Formula & Case & Method & Remark & Quadrupole coupling C_Q of ¹⁷O [MHz] \\
\hline
low-density a-InGaZnO4 (ρ = 5.53 g/cm³) & O atom (bonded to 2 Ga; 3.48 Å from the defect) at interstitial H (charge -1; as H on metal; nearest metals Zn at 1.6 Å, Zn at 1.7 Å, In at 3.2 Å, In at 3.4 Å and Zn at 3.4 Å) & LAK on r²SCAN geometries & such values missed their lab check; a learned potential made the glass; usually not the lowest form at this charge & 4.54 \\